Computed values

| Formula | Symmetry | Case | Method | Vacuum work function [eV] |
|---|---|---|---|---|
| Ti4Ir2Co | R-3m | (0001) surface, 13.8 Å film | r²SCAN+rVV10 | 3.12 |